Simulation summary

## gaseous V(NEtMe), name: (ethylmethylamido)vanadium
ωB97M-V without VV10//ωB97X-D3(BJ) results
remark: not checked against measurements
isotropic static electronic polarizability: 19.9 Å^3

## gaseous TeCl(OMe), name: chloro(methoxo)tellurium
ωB97M-V without VV10//ωB97X-D3(BJ) results
remark: not checked against measurements
isotropic static electronic polarizability: 10.6 Å^3

## gaseous CF3CH2I, name: 1,1,1-trifluoro-2-iodoethane
ωB97M-V without VV10//ωB97X-D3(BJ) results
remark: not checked against measurements
isotropic static electronic polarizability: 9.20 Å^3

## gaseous IrF3, name: iridium trifluoride
ωB97M-V without VV10//ωB97X-D3(BJ) results
remark: not checked against measurements
isotropic static electronic polarizability: 5.58 Å^3

## gaseous Y(tBu)Cl2, name: (tert-butyl)dichloroyttrium
ωB97M-V without VV10//ωB97X-D3(BJ) results
remark: not checked against measurements
isotropic static electronic polarizability: 17.7 Å^3

## gaseous SnCl3(NSi2H6), name: trichloro(disilylamido)tin
ωB97M-V without VV10//ωB97X-D3(BJ) results
remark: not checked against measurements
isotropic static electronic polarizability: 20.2 Å^3

## gaseous W(CO)2, name: dicarbonyltungsten
ωB97M-V without VV10//ωB97X-D3(BJ) results
remark: not checked against measurements
isotropic static electronic polarizability: 13.7 Å^3

## gaseous TaEtCl, name: chloro(ethyl)tantalum
ωB97M-V without VV10//ωB97X-D3(BJ) results
remark: not checked against measurements; a ground state's spin is unsure
isotropic static electronic polarizability: 14.8 Å^3

## gaseous Ru(iPrCp), name: (isopropylcyclopentadienyl)ruthenium
ωB97M-V without VV10//ωB97X-D3(BJ) results
remark: not checked against measurements
isotropic static electronic polarizability: 19.1 Å^3

## gaseous Bi(SH)2, name: bis(sulfanyl)bismuth
ωB97M-V without VV10//ωB97X-D3(BJ) results
remark: not checked against measurements
isotropic static electronic polarizability: 14.0 Å^3

## gaseous In(dmae), name: (2-dimethylaminoethoxo)indium
ωB97M-V without VV10//ωB97X-D3(BJ) results
remark: not checked against measurements
isotropic static electronic polarizability: 16.2 Å^3

## gaseous Zr(CF3)Cl3, name: trichloro(trifluoromethyl)zirconium
ωB97M-V without VV10//ωB97X-D3(BJ) results
remark: not checked against measurements
isotropic static electronic polarizability: 14.6 Å^3

## gaseous BH2(NEtMe), name: (ethylmethylamino)borane
ωB97M-V without VV10//ωB97X-D3(BJ) results
remark: not checked against measurements
isotropic static electronic polarizability: 9.48 Å^3

## gaseous Nb(NtBu)(NEt2)2, name: (tert-butylimido)bis(diethylamido)niobium
ωB97M-V without VV10//ωB97X-D3(BJ) results
remark: not checked against measurements
isotropic static electronic polarizability: 34.0 Å^3

## gaseous SnF4(CO), name: carbonyltetrafluorotin
ωB97M-V without VV10//ωB97X-D3(BJ) results
remark: not checked against measurements
isotropic static electronic polarizability: 6.93 Å^3

## gaseous MoClBr3, name: tribromochloromolybdenum
ωB97M-V without VV10//ωB97X-D3(BJ) results
remark: not checked against measurements
isotropic static electronic polarizability: 19.0 Å^3

## gaseous Bi(OtBu), name: (tert-butoxo)bismuth
ωB97M-V without VV10//ωB97X-D3(BJ) results
remark: not checked against measurements
isotropic static electronic polarizability: 15.4 Å^3

## gaseous CHF2O, name: difluoromethoxy radical
ωB97M-V without VV10//ωB97X-D3(BJ) results
remark: not checked against measurements
isotropic static electronic polarizability: 3.18 Å^3

## gaseous Ru(dmbd)(CO)2, name: dicarbonyl(2,3-dimethylbutadiene)ruthenium
ωB97M-V without VV10//ωB97X-D3(BJ) results
remark: not checked against measurements
isotropic static electronic polarizability: 20.5 Å^3

## gaseous GeH2(C2H4), name: (ethylene)dihydridogermanium
ωB97M-V without VV10//ωB97X-D3(BJ) results
remark: not checked against measurements
isotropic static electronic polarizability: 10.3 Å^3

## gaseous Hf(OMe)4(AsH3), name: (arsine)tetramethoxohafnium
ωB97M-V without VV10//ωB97X-D3(BJ) results
remark: not checked against measurements
isotropic static electronic polarizability: 21.7 Å^3

## gaseous ZnEt2(NH3), name: amminediethylzinc
ωB97M-V without VV10//ωB97X-D3(BJ) results
remark: not checked against measurements
isotropic static electronic polarizability: 13.6 Å^3

## gaseous IrMe(CO)3, name: tricarbonyl(methyl)iridium
ωB97M-V without VV10//ωB97X-D3(BJ) results
remark: not checked against measurements
isotropic static electronic polarizability: 14.6 Å^3

## gaseous Ga(allyl)2, name: bis(allyl)gallium
ωB97M-V without VV10//ωB97X-D3(BJ) results
remark: not checked against measurements
isotropic static electronic polarizability: 18.2 Å^3

## gaseous RuEt(CO), name: carbonyl(ethyl)ruthenium
ωB97M-V without VV10//ωB97X-D3(BJ) results
remark: not checked against measurements
isotropic static electronic polarizability: 11.9 Å^3

## gaseous HfCl3(OH), name: trichloro(hydroxo)hafnium
ωB97M-V without VV10//ωB97X-D3(BJ) results
remark: not checked against measurements
isotropic static electronic polarizability: 12.5 Å^3

## gaseous Zn(GeH3)Cl, name: chloro(germyl)zinc
ωB97M-V without VV10//ωB97X-D3(BJ) results
remark: not checked against measurements
isotropic static electronic polarizability: 11.4 Å^3

## gaseous SiHClI2, name: chlorodiiodosilane
ωB97M-V without VV10//ωB97X-D3(BJ) results
remark: not checked against measurements
isotropic static electronic polarizability: 16.1 Å^3

## gaseous SiPh(OMe)3, name: trimethoxy(phenyl)silane
ωB97M-V without VV10//ωB97X-D3(BJ) results
remark: not checked against measurements
isotropic static electronic polarizability: 20.9 Å^3

## gaseous GeMe3(CH2tBu), name: trimethyl(neopentyl)germane
ωB97M-V without VV10//ωB97X-D3(BJ) results
remark: not checked against measurements
isotropic static electronic polarizability: 19.5 Å^3

## gaseous HfCpMe2, name: (cyclopentadienyl)dimethylhafnium
ωB97M-V without VV10//ωB97X-D3(BJ) results
remark: not checked against measurements
isotropic static electronic polarizability: 18.6 Å^3

## gaseous SiI2, name: diiodosilylene
ωB97M-V without VV10//ωB97X-D3(BJ) results
remark: not checked against measurements
isotropic static electronic polarizability: 15.5 Å^3